Simulation summary

| Compound | Symmetry | Case | Functional | Remark | Result |
|---|---|---|---|---|---|
| Cu₂ZnGeS₂Se₂ | Fmm2 | Ga replacing Ge, dopant: Ga, 12.5% | optB86b-vdW | - | calculated highest occupied to lowest unoccupied eigenvalue gap 0.000 eV |
| ZrFeCo₄ | F-43m | - | HSE06 | - | maximum spin magnetic moment on a single atom 3.321 μ_B |
| Ca₃Cu₂O₅ | Immm | (010) slab, d_slab = 5.7 Å | WC | doubtful: it includes the strain energy of another functional's geometry | surface energy per unit area 1.4 J m⁻² |
| AlB2-type yttrium diboride | - | Ta replacing Y, sublattice concentration 1/8 | rev-vdW-DF2 | - | N(E) within ~0.4 eV of E_F 0.277 states/eV per atom |
| FeAsTe | P21/c | (010) surface, 9.1 Å film | N12-SX | - | calculated E_gap 0.8 eV |
| Al₄P₃As | Pmm2 | - | r2SCAN | - | length of lattice vector a 3.908 Å; cell parameter along the b axis 7.818 Å; lattice parameter c 5.527 Å |
| triclinic La₂W₂O₉ | - | Ge replacing W (5-fold site), sublattice concentration 1/4 | GAM | - | net spin magnetic moment per cell 2 μ_B; maximum spin magnetic moment on a single atom 0.548 μ_B |
| Mn₂CoAl | F-43m | Ga replacing Mn (next to 4 Co and 4 Mn), sublattice concentration 1/16 | vdW-DF-C09 | doubtful: the moment doesn't fit the electron count, so bands are partly filled on this k-mesh | net spin magnetic moment per cell 51.85 μ_B; maximum spin magnetic moment on a single atom 2.994 μ_B |